| formula | theory | Ru-C distance in the transition state (breaking bond) [Å] | magnitude of the transition state's imaginary frequency (rigid slab) [cm-1] | net Bader charge on the adsorbate in the transition state [e] | zero-point correction to the forward barrier [eV] |
|---|---|---|---|---|---|
| Ru–CH3C(CH)C(CH2)CH3 bond cleavage in adsorbed Ru(CH3C(CH)C(CH2)CH3) on Ru(10-11), with both fragments staying adsorbed | rev-vdW-DF2 | 2.18 | 49 | -0.56 | -0.04 |